{"formula": "ZnTiN2", "sg": "P3m1", "case": "(11-20) surface, ending in ZnTiN2 over ZnTiN2, from the bulk band edges", "xc": "HSE06", "ionisation energy [eV]": 4.8}
{"formula": "SnHgCu2Se2S2", "sg": "C2", "case": "(110) surface, terminated by a half layer of Hg over Se and, on the other side, terminated by a half layer of Hg over S", "xc": "r²SCAN", "mean surface energy γ [J m⁻²]": 0.40, "average tensile surface stress (τ_11 + τ_22)/2 [N/m]": -0.1}
{"formula": "Cu2BeSnSe4", "sg": "I-4", "case": "Al on Sn's site, in the growth that favours it most", "xc": "r2SCAN with HSE06 band edges", "formation energy E_f of the defect with charge 0 for a Fermi level at the top of the valence band [eV]": 0.71, "formation energy E_f of the defect with charge -1 for a Fermi level at the top of the valence band [eV]": 0.77}
{"formula": "SrTiO3", "sg": "Imma", "case": "self-trapped hole", "xc": "r²SCAN", "remark": "By its imaginary polar vibration the perfect crystal would distort at 0 K, and these numbers are for the undistorted form", "self-trapping energy [eV]": 0.17, "trap level above the valence band edge [eV]": 0.90, "energy cost of the lattice distortion [eV]": 0.73}